Computed values

At the r2SCAN+rVV10 level, the reaction O-Y(MeCp)2* + H2O → O-Y(MeCp)(OH)* + MeCpH (co-reactant's ligand exchange; following O-H* + Y(MeCp)3 → O-Y(MeCp)2* + MeCpH; the grafted Y is bonded to one O and one OH of the surface) on α-cristobalite SiO₂(101) with a single-silanol density of 4.9 nm⁻² (1.63 nm² supercell) shows a ZPE correction to the activation energy relative to the adsorbed state of -0.14 eV, a zero-point correction to E_TS − E(separated reactants) of -0.05 eV and a ΔE_ZPE of reaction, separated products minus separated reactants of 0.00 eV.

At the r2SCAN+rVV10 level, the etch step (*Ge)3GeH + N2O(g) → (*Ge)2GeH-O-*Ge + N2(g) (N2O inserting O into the Ge-Ge back bond) on Ge(111), with one H on each top Ge atom (1.25 nm² cell) shows a zero-point energy correction to the barrier relative to the adsorbed reactant of -0.09 eV, a zero-point energy difference, transition state minus isolated reactants of -0.07 eV, a ZPE correction to the reactant adsorption energy of 0.02 eV and a zero-point vibrational energy (ZPVE) correction to the reaction energy, with reactants and products at infinite separation of -0.06 eV.